DFT results

According to GGA-PBEsol, ordered RbTe₀.₇₅Se₀.₂₅ in Pm, No. 6 (-3% biaxial strain in the (001) plane) has a V/N of 35 A^3/atom.
At the GGA-PBEsol level, PbHg₂SSe₂ in Cmc2₁, No. 36 shows a V/N of 30 A^3/atom.
According to PET-OMAD-S (machine-learned potential), ordered Al₂S₀.₅Se₂.₅ in C2/m, No. 12 has a V/N of 20 A^3/atom.
According to GGA-PBEsol, Ti₇Bi in I4/mmm, No. 139 (+3% biaxial strain in the (110) plane) has a V/N of 18 A^3/atom.